Computed values

Formula; Symmetry; System; Theory; Remark; Result
HgCuBa₂S₄; P4/mmm; -; PBEsol+D3(BJ); doubtful; DOS near EF (about ±0.4 eV) 0.122 states/eV per atom
Ga₄Al₂P₃As₃; P1; -; r2SCAN; -; "average high-frequency dielectric constant 9.363; orientationally averaged refractive index in the long-wavelength limit 3.060"
BiSc₂O₄Br (101) surface; P4/mmm; 7.2 Å slab; r2SCAN; doubtful: it includes the strain energy of another functional's geometry; surface energy per unit area 0.52 J/m^2
chalcopyrite SnMgAs₂; I-42d; neutral arsenic self-interstitial, 32-site supercell; r2SCAN; doubtful; "total magnetic moment per cell 0.500 μ_B; largest single-site spin moment (m_max) 0.082 μ_B"